Calculations on N at a vacancy of Pt near Pt on Al's site in PtAl2 (platinum dialuminide) [Fm-3m] with r²SCAN (remark: not checked against measurements) yield a formation energy relative to that of interstitial N next to a vacancy of Al of -0.56 eV.